First-principles data

Within PET-OMat-S (machine-learned potential), the cobalt copper nickel phosphide Co$_{4}$CuNi$_{3}$P$_{4}$ (space group No. 121) is found to have a polycrystalline transverse sound velocity of 2.870 km s⁻¹ and a Debye temperature from elastic constants of 431.8 K.

Within DFT (r2SCAN), Y3ScGeBiTe2 (space group Pm) is found to have a polycrystalline transverse sound velocity of 2.521 km s⁻¹ and a Debye temperature from elastic constants of 273.4 K.

Within MACE-MPA-0+D3(BJ) (machine-learned potential), ordered SrTa$_{0.5}$Nb$_{0.5}$NO$_{2}$ (space group No. 79) is found to have a polycrystalline transverse sound velocity of 3.719 km s⁻¹ and a Debye temperature from elastic constants of 518.5 K.

Within DFT (PBEsol), the thallium gold iodide TlAuI$_{6}$ (space group No. 12) is found to have a polycrystalline transverse sound velocity of 0.959 km s⁻¹ and a Debye temperature from elastic constants of 94.35 K.

Within DFT (PBEsol), the lanthanum copper oxide LaCuO$_{3}$ (space group No. 14) is found to have a polycrystalline transverse sound velocity of 2.346 km s⁻¹ and a Debye temperature from elastic constants of 318.7 K.

the Rh-Ti-Al compound Rh$_{12}$TiAl$_{3}$ (space group No. 42) was studied in PET-MAD-S 1.6 (machine-learned potential), where its polycrystalline transverse sound velocity equals 2.710 km s⁻¹ and its Debye temperature from elastic constants equals 378.2 K.

Within hybrid DFT (HSE06), the lutetium scandium iridium oxide LuSc$_{5}$IrO$_{12}$ (space group No. 1) is found to have a polycrystalline transverse sound velocity of 3.686 km s⁻¹ and a Debye temperature from elastic constants of 542.4 K.

the Ni-Cu-Au compound Ni$_{8}$CuAu (space group No. 12) was studied in PET-OMat-S (machine-learned potential), where its polycrystalline transverse sound velocity equals 2.603 km s⁻¹ and its Debye temperature from elastic constants equals 383.8 K.